{"formula": "cubic Y2O3", "sg": "Ia-3", "case": "N on O's site next to Si on Y's site, charge +3, C1 symmetry, local vibrational mode: the 3rd highest of 5", "xc": "RPBE at r²SCAN's lattice", "remark": "its lab check passed, but had no case like this", "harmonic wavenumber [cm-1]": 831}
{"formula": "bare (111)-oriented Rh", "case": "band of the bend of CH bonded to two C and Ru (the 2nd highest in wavenumber of 6 such; one mode per cell) at the reacting site after the step RuCp2 → Ru(C5H5)* + C5H5*, in-plane cell area of 1.0 nm²", "xc": "PBEsol", "remark": "such values missed their lab check in r2SCAN+rVV10; the product may have lower forms", "harmonic wavenumber [cm-1]": 1221}